## a-InGaZnO (In:Ga:Zn = 2:3:1), O atom (bonded to 4 In; 3.74 Å from the defect) at interstitial H (charge -1; as H on metal; nearest metals In at 1.8 Å, Zn at 1.9 Å, Ga at 2.3 Å, In at 2.6 Å and In at 3.5 Å)
LAK on r²SCAN geometries results
remark: such values missed their lab check; a learned potential made the glass; usually not the lowest form at this charge; includes a lasting rearrangement of the glass; the sign means little, as η is near 1
¹⁷O quadrupole coupling C_Q (eQV_zz/h): -3.41 MHz

## amorphous GaZnO_x (Ga/Zn = 1/2), O atom (bonded to 1 Ga and 3 Zn; 3.37 Å from the defect) at an O vacancy holding one H (charge +1; as H on metal; the missing O was bonded to 2 Ga and 1 Zn; nearest metals Zn at 1.9 Å, Ga at 2.0 Å, Ga at 2.4 Å, Zn at 3.2 Å and Ga at 3.3 Å)
LAK on r²SCAN geometries results
remark: such values missed their lab check; a learned potential made the glass
¹⁷O quadrupole coupling C_Q (eQV_zz/h): 1.90 MHz

## amorphous GaZnO_x (Ga/Zn = 2/1), O atom (bonded to 2 Ga and 1 Zn at 1.83 to 1.95 Å) (the higher in coupling of 2 such), undefected host, quenched structure no. 5
r²SCAN with semicore states results
remark: such values missed their lab check; a learned potential made the glass
¹⁷O quadrupole coupling C_Q (eQV_zz/h): 5.41 MHz

## amorphous InZnO_x (In/Zn = 5/1), O atom (bonded to 3 In and 1 Zn; 3.23 Å from the defect) at interstitial H (charge -1; as a hydroxyl; nearest metals Zn at 2.3 Å, Zn at 2.6 Å, In at 2.7 Å, In at 2.7 Å and In at 3.0 Å)
LAK on r²SCAN geometries results
remark: such values missed their lab check; a learned potential made the glass; it may ionize in a larger cell; metals trap two of the electrons, and in HSE06 such forms are almost never as stable as charge +1; includes a lasting rearrangement of the glass
¹⁷O quadrupole coupling C_Q (eQV_zz/h): 1.86 MHz

## amorphous InGaO_x (In/Ga = 1/1), O atom (bonded to 2 In and 1 Ga at 2.00 to 2.13 Å), undefected host, quenched structure no. 7
r²SCAN with semicore states results
remark: such values missed their lab check; a learned potential made the glass
¹⁷O quadrupole coupling C_Q (eQV_zz/h): 3.68 MHz

## a-InGaZnO (In:Ga:Zn = 10:1:1), O atom (bonded to 3 In; 2.68 Å from the defect) at an O vacancy holding one H (charge -1; as H on metal; the missing O was bonded to 3 In and 1 Zn; nearest metals In at 2.1 Å, In at 2.1 Å, Zn at 2.2 Å, In at 2.6 Å and Zn at 3.7 Å)
DFT (r2SCAN) results
remark: such values missed their lab check; a learned potential made the glass; it may ionize in a larger cell; metals trap two of the electrons, and in HSE06 such forms are almost never as stable as charge +1
¹⁷O quadrupole coupling C_Q (eQV_zz/h): 5.69 MHz
EFG tensor asymmetry: 0.11

## non-crystalline Ga2O3, O atom (bonded to 3 Ga at 1.79 to 1.99 Å) (the lower in coupling of 2 such), undefected host, quenched structure no. 6
r²SCAN with semicore states results
remark: such values missed their lab check; a learned potential made the glass
¹⁷O quadrupole coupling C_Q (eQV_zz/h): 4.89 MHz

## amorphous Ga-Zn oxide (Ga:Zn = 5:1), O atom (bonded to 3 Ga at 1.87 to 1.90 Å), defect-free, quenched sample 4
r²SCAN with semicore states results
remark: such values missed their lab check; a learned potential made the glass
¹⁷O quadrupole coupling C_Q (eQV_zz/h): 6.27 MHz

## amorphous GaZnO_x (Ga/Zn = 1/1), O atom (bonded to 2 Ga and 2 Zn; 3.20 Å from the defect) at an O vacancy holding two H (charge +2; as one H on metal and a hydroxyl; the missing O was bonded to 2 Ga and 1 Zn; nearest metals Ga at 1.7 Å, Ga at 1.9 Å, Zn at 2.3 Å, Zn at 2.7 Å and Ga at 3.4 Å)
LAK on r²SCAN geometries results
remark: such values missed their lab check; a learned potential made the glass
¹⁷O quadrupole coupling C_Q (eQV_zz/h): -2.37 MHz

## a-InGaZnO (In:Ga:Zn = 3:2:1), O atom (bonded to 1 In, 1 Ga and 2 Zn; 3.49 Å from the defect) at an O vacancy (charge +2; the missing O was bonded to 1 In, 2 Ga and 1 Zn; nearest metals Zn at 2.4 Å, Ga at 2.5 Å, In at 2.8 Å, Ga at 2.9 Å and Ga at 3.5 Å)
DFT (r2SCAN) results
remark: such values missed their lab check; a learned potential made the glass
¹⁷O quadrupole coupling C_Q (eQV_zz/h): -1.95 MHz
EFG tensor asymmetry: 0.83

## amorphous InGaO_x (In/Ga = 3/1), O atom (bonded to 3 In; 3.18 Å from the defect) at an O vacancy holding one H (charge +1; as H on metal; the missing O was bonded to 3 In and 1 Ga; nearest metals In at 2.0 Å, In at 2.1 Å, Ga at 2.1 Å, In at 2.7 Å and Ga at 3.7 Å)
DFT (r2SCAN) results
remark: such values missed their lab check; a learned potential made the glass
¹⁷O quadrupole coupling C_Q (eQV_zz/h): 3.19 MHz
EFG tensor asymmetry: 0.88

## a-InGaZnO (In:Ga:Zn = 2:1:2), O atom (bonded to 2 In and 1 Ga; 3.39 Å from the defect) at interstitial H (charge -1; as a hydroxyl; nearest metals In at 2.6 Å, In at 2.6 Å, Zn at 2.8 Å, In at 2.9 Å and Zn at 3.1 Å)
HSE06 on r²SCAN geometries results
remark: such values missed their lab check; a learned potential made the glass; it may ionize in a larger cell; metals trap two of the electrons, and in HSE06 such forms are almost never as stable as charge +1
¹⁷O quadrupole coupling C_Q (eQV_zz/h): 4.60 MHz

## a-InGaZnO (In:Ga:Zn = 5:1:3), O atom (bonded to 1 Ga and 2 Zn; 3.95 Å from the defect) at two interstitial H from a split H2 (charge 0; as one H on metal and a hydroxyl; the metals nearest to either H are Zn at 1.7 Å, Zn at 2.0 Å, In at 2.5 Å, In at 2.6 Å and In at 2.6 Å)
HSE06 on r²SCAN geometries results
remark: such values missed their lab check; a learned potential made the glass
¹⁷O quadrupole coupling C_Q (eQV_zz/h): 3.20 MHz

## amorphous InZnO_x (In/Zn = 1/1), O atom (bonded to 1 In and 3 Zn; 2.77 Å from the defect) at interstitial H (charge -1; as H on metal; nearest metals Zn at 1.7 Å, Zn at 1.8 Å, Zn at 2.8 Å, Zn at 3.1 Å and In at 3.5 Å)
LAK on r²SCAN geometries results
remark: such values missed their lab check; a learned potential made the glass; usually not the lowest form at this charge
¹⁷O quadrupole coupling C_Q (eQV_zz/h): -1.81 MHz

## amorphous InGaO_x (In/Ga = 2/1), O atom (bonded to 2 In and 2 Ga; 3.82 Å from the defect) at interstitial H (charge +1; as a hydroxyl; nearest metals In at 2.5 Å, In at 2.7 Å, Ga at 2.7 Å, In at 2.7 Å and In at 2.9 Å)
DFT (r2SCAN) results
remark: such values missed their lab check; a learned potential made the glass
¹⁷O quadrupole coupling C_Q (eQV_zz/h): -1.96 MHz
EFG tensor asymmetry: 0.85

## low-density a-InGaZnO4 (ρ = 5.53 g/cm³), O atom (bonded to 1 In, 1 Ga and 1 Zn; 3.70 Å from the defect) at an O vacancy holding one H (charge -1; as H on metal; the missing O was bonded to 3 In and 1 Zn; nearest metals Zn at 2.1 Å, In at 2.3 Å, In at 2.5 Å, In at 2.5 Å and In at 2.8 Å)
LAK on r²SCAN geometries results
remark: such values missed their lab check; a learned potential made the glass; it may ionize in a larger cell; metals trap two of the electrons, and in HSE06 such forms are almost never as stable as charge +1
¹⁷O quadrupole coupling C_Q (eQV_zz/h): 4.96 MHz

## amorphous In-Ga-Zn oxide (In:Ga:Zn = 3:1:1), O atom (bonded to 1 In and 2 Ga; 2.55 Å from the defect) at an O vacancy with one H 3.6 Å away (charge -1; as H on metal; the missing O was bonded to 3 In; the metals nearest to the vacant site are Ga at 1.7 Å, In at 1.7 Å, In at 2.3 Å, In at 3.1 Å and In at 3.1 Å)
LAK on r²SCAN geometries results
remark: such values missed their lab check; a learned potential made the glass; it may ionize in a larger cell; metals trap two of the electrons, and in HSE06 such forms are almost never as stable as charge +1
¹⁷O quadrupole coupling C_Q (eQV_zz/h): 4.68 MHz

## amorphous In-Ga-Zn oxide (In:Ga:Zn = 3:1:2), O atom (bonded to 1 In, 1 Ga and 2 Zn; 2.99 Å from the defect) at an O vacancy (charge 0; the missing O was bonded to 1 In and 2 Zn; nearest metals Zn at 1.7 Å, Zn at 1.8 Å, In at 1.8 Å, In at 3.2 Å and Ga at 3.5 Å)
HSE06 on r²SCAN geometries results
remark: such values missed their lab check; a learned potential made the glass; the sign means little, as η is near 1
¹⁷O quadrupole coupling C_Q (eQV_zz/h): 2.39 MHz

## amorphous InZnO_x (In/Zn = 2/1), O atom (bonded to 3 In and 1 Zn; 3.73 Å from the defect) at an O vacancy holding one H (charge +1; as H on metal; the missing O was bonded to 2 In and 2 Zn; nearest metals Zn at 1.8 Å, Zn at 2.0 Å, In at 2.1 Å, In at 3.0 Å and In at 3.7 Å)
DFT (r2SCAN) results
remark: such values missed their lab check; a learned potential made the glass; includes a lasting rearrangement of the glass; the sign means little, as η is near 1
¹⁷O quadrupole coupling C_Q (eQV_zz/h): -2.65 MHz
EFG tensor asymmetry: 1

## amorphous InGaO_x (In/Ga = 1/5), O atom (bonded to 3 Ga; 2.46 Å from the defect) at an O vacancy with two H 3.9 and 4.1 Å away (charge 0; as two H on metals; the missing O was bonded to 3 Ga; the metals nearest to the vacant site are Ga at 2.1 Å, Ga at 2.1 Å, Ga at 2.8 Å, Ga at 2.9 Å and Ga at 2.9 Å)
HSE06 on r²SCAN geometries results
remark: such values missed their lab check; a learned potential made the glass; includes a lasting rearrangement of the glass
¹⁷O quadrupole coupling C_Q (eQV_zz/h): 5.75 MHz

## amorphous InZnO_x (In/Zn = 1/2), O atom (bonded to 2 In and 2 Zn at 1.93 to 2.35 Å), undefected host, quenched structure no. 4
LAK on r²SCAN geometries results
remark: such values missed their lab check; a learned potential made the glass
¹⁷O quadrupole coupling C_Q (eQV_zz/h): 1.88 MHz

## a-InGaZnO (In:Ga:Zn = 1:4:1), O atom (bonded to 2 In and 1 Ga; to 1 In, 2 Ga and 1 Zn without the defect; 1.82 Å from the defect) at an O vacancy holding one H (charge -1; as H on metal; the missing O was bonded to 1 In, 2 Ga and 1 Zn; nearest metals Ga at 1.7 Å, Zn at 2.1 Å, In at 2.3 Å, Ga at 2.6 Å and Ga at 3.4 Å)
LAK on r²SCAN geometries results
remark: such values missed their lab check; a learned potential made the glass; metals trap two of the electrons, and in HSE06 such forms are almost never as stable as charge +1; includes a lasting rearrangement of the glass
¹⁷O quadrupole coupling C_Q (eQV_zz/h): 3.50 MHz

## a-InGaZnO (In:Ga:Zn = 2:1:3), O atom (bonded to 3 In and 1 Zn at 1.99 to 2.21 Å) (the higher in coupling of 2 such), undefected host, quenched structure no. 5
LAK on r²SCAN geometries results
remark: such values missed their lab check; a learned potential made the glass
¹⁷O quadrupole coupling C_Q (eQV_zz/h): 0.79 MHz

## a-InGaZnO (In:Ga:Zn = 4:1:1), O atom (bonded to 3 In and 1 Ga; 3.22 Å from the defect) at an O vacancy (charge +2; the missing O was bonded to 4 In; nearest metals In at 2.2 Å, In at 2.5 Å, In at 2.5 Å, In at 2.6 Å and In at 3.1 Å)
LAK on r²SCAN geometries results
remark: such values missed their lab check; a learned potential made the glass
¹⁷O quadrupole coupling C_Q (eQV_zz/h): -2.76 MHz